{"formula": "Se vacancy with added 2 F near the interface of amorphous HfO2 on monolayer WSe2", "case": "1.6 Å from interface 1, on the WSe2 monolayer side", "xc": "r²SCAN+rVV10", "remark": "one site in one model; not checked against measurements", "binding energy (positive if bound) relative to 2 separate atoms of interstitial F 1.8 Å into the amorphous HfO2 (Fermi level at the VBM of monolayer WSe2) [eV]": 1.67, "binding energy (positive if bound) relative to 2 separate atoms of interstitial F 1.8 Å into the amorphous HfO2 (Fermi level at mid-gap of monolayer WSe2) [eV]": 0.26, "binding energy (positive if bound) relative to 2 separate atoms of interstitial F 1.8 Å into the amorphous HfO2 (Fermi level at the CBM of monolayer WSe2) [eV]": -1.05}